Calculated properties

At the GGA-PBEsol level, Zr$_2$Au$_4$Ga$_3$ (space group C2/m, no. 12) (remark: doubtful: it relaxed to a cell whose proportions differ from the given one's by over 8%) shows a density of states within about 0.2 eV of the Fermi energy of 0.382 states/eV per atom.
According to vdW-DF3-opt2, ZrRhAl$_5$ (space group P4/mmm, no. 123) ((100) plane strained biaxially by -2.4%, remaining dimensions unchanged) has a density of states within about 0.2 eV of the Fermi energy of 0.320 states/eV per atom, an E$_{strain}$ of 19.31 meV per atom and a half-trace of the in-plane stress tensor (compression negative) of -7.968 GPa.
At the GGA-PBEsol level, CrCoF6 (space group R-3) shows a density of states within about 0.2 eV of the Fermi energy of 0.735 states/eV per atom, a spin polarization near the Fermi level of -100 %, a G$_{VRH}$ of 39.48 GPa, a Young's modulus (Voigt–Reuss–Hill average) of 87.93 GPa, an elastic stiffness constant C$_{11}$ of 78.21 GPa and an elastic stiffness constant C$_{12}$ of -11.98 GPa.
According to GGA-PBEsol, quaternary Heusler CrFeCoGe (space group F-43m) (+1.6% biaxial strain in the (001) plane, other dimensions held) has a density of states within about 0.2 eV of the Fermi energy of 0.765 states/eV per atom, an average v$_F$ of 1.353 10⁵ m/s, a spin polarization near the Fermi level of 97.52 %, a highest spin moment of any atom of 1.743 μ_B, a MAE per atom (> 0 for easy axis) of -0.008 meV per atom and a magnetocrystalline anisotropy energy density (positive for an easy axis) of -0.117 MJ/m³.
At the LAK level, TiVCN (space group R3m, no. 160) shows a density of states within about 0.2 eV of the Fermi energy of 0.411 states/eV per atom and an average v$_F$ of 4.356 10⁵ m/s.
According to HSEsol, Ag4AlSnSb2 (space group P-4m2) (on the lattice of Ag4InSnSb2) has a density of states within about 0.2 eV of the Fermi energy of 0.244 states/eV per atom.
According to PBEsol+SOC, L12 VPd$_3$ (+0.5% equibiaxial strain in (001)) has a density of states within about 0.2 eV of the Fermi energy of 1.215 states/eV per atom, a highest spin moment of any atom of 1.348 μ_B and a maximum magnitude of the site-projected orbital moment of 0.024 μ_B.
At the HSE06+D3(BJ) level, 1T-NbSe$_2$ (space group P$\bar{3}$m1, no. 164) (under uniaxial strain of +2.4% in the [11$\bar{2}$0] direction) shows a density of states within about 0.2 eV of the Fermi energy of 0.447 states/eV per atom, an average v$_F$ of 6.044 10⁵ m/s, an E$_{strain}$ of 5.004 meV per atom and a uniaxial stress σ (positive in tension) of 3.274 GPa.
At the LDA level, Mn$_2$CoMg (space group F$\bar{4}$3m, no. 216) (remark: not the ground state; doubtful) shows a density of states within about 0.2 eV of the Fermi energy of 1.209 states/eV per atom, an average v$_F$ of 1.453 10⁵ m/s, a spin polarization near the Fermi level of 82.84 % and a highest spin moment of any atom of 2.019 μ_B.
According to LDA, Ca$_2$Ni$_3$As (space group R$\bar{3}$m, no. 166) has a density of states within about 0.2 eV of the Fermi energy of 0.559 states/eV per atom.
At the r²SCAN level, Sc$_2$YS (space group R$\bar{3}$m, no. 166) shows a density of states within about 0.2 eV of the Fermi energy of 1.208 states/eV per atom, an average v$_F$ of 1.747 10⁵ m/s, a G$_{VRH}$ of 26.95 GPa, a Young's modulus (Voigt–Reuss–Hill average) of 70.46 GPa, an elastic stiffness constant C$_{11}$ of 109.4 GPa and an elastic stiffness constant C$_{12}$ of 35.21 GPa.
At the GGA-PBEsol level, TaCu$_3$ (space group P6$_3$/mmc, no. 194) shows a density of states within about 0.2 eV of the Fermi energy of 0.801 states/eV per atom.
At the r²SCAN+rVV10 level, Ni$_2$Se (space group Cmcm, no. 63) shows a density of states within about 0.2 eV of the Fermi energy of 1.044 states/eV per atom.
According to r²SCAN, Zr4PtCu (space group I422) has a density of states within about 0.2 eV of the Fermi energy of 0.981 states/eV per atom.
At the LDA level, Ir$_2$AgRu$_4$ (space group Imm2, no. 44) (at 2 GPa) shows a density of states within about 0.2 eV of the Fermi energy of 0.986 states/eV per atom.
At the vdW-DF2 level, CaMgCo$_2$Si$_2$ (space group P$\bar{3}$m1, no. 164) (at 9 GPa) shows a density of states within about 0.2 eV of the Fermi energy of 0.585 states/eV per atom, a spin polarization near the Fermi level of -10.78 % and a highest spin moment of any atom of 0.271 μ_B.